According to LDA, BaPbIn4O8 (space group Pm) (remark: doubtful: it includes the strain energy of another functional's geometry) has an E_f of -1.81 eV atom⁻¹.
At the r2SCAN level, HfTiRuCo (space group P4mm) shows an E_f of -0.55 eV atom⁻¹.
At the HSE06 level, MnSn (space group C2/m) shows an E_f of 0.01 eV atom⁻¹.
According to LDA, ZnRhSi2 (space group P4/nmm) (remark: doubtful: it includes the strain energy of another functional's geometry) has an E_f of -0.33 eV atom⁻¹.
According to WC, Ti2MoNi (space group Fm-3m) (remark: doubtful: it includes the strain energy of another functional's geometry) has an E_f of -0.29 eV atom⁻¹.
At the r²SCAN+D3(BJ) level, C12H4N2Se2 (space group P-1) shows an E_f of 0.27 eV atom⁻¹.
At the PBEsol level, ordered Ba3Si0.5Ge0.5O (space group P4/mmm) shows an E_f of -1.31 eV atom⁻¹.
According to HSE06, SrLaPd2As2 (space group Imm2) (remark: doubtful: it includes the strain energy of another functional's geometry) has an E_f of -1.31 eV atom⁻¹.
At the BEEF-vdW level, VSn (space group P2_13) shows an E_f of 0.14 eV atom⁻¹.
According to MACE-MPA-0 (machine-learned potential), TiW (space group P4_2/mmc) has an E_f of -0.02 eV atom⁻¹.
At the HSE06 level, Ti2W5 (space group C2/m) shows an E_f of -0.02 eV atom⁻¹.
At the GAM level, Cs3RhCl6 (space group R-3) shows an E_f of -1.44 eV atom⁻¹.
According to vdW-DF2, SrPb5Se6 (space group C2/m) (remark: doubtful: it includes the strain energy of another functional's geometry) has an E_f of -0.92 eV atom⁻¹.
At the BLYP level, LaIrH6 (space group R-3m) shows an E_f of -0.49 eV atom⁻¹.
According to MACE-MPA-0 (machine-learned potential), CaYCo2Ga (space group Imm2) has an E_f of -0.26 eV atom⁻¹.
At the PBEsol level, K2Li2HfSe4 (space group C2/m) shows an E_f of -1.31 eV atom⁻¹.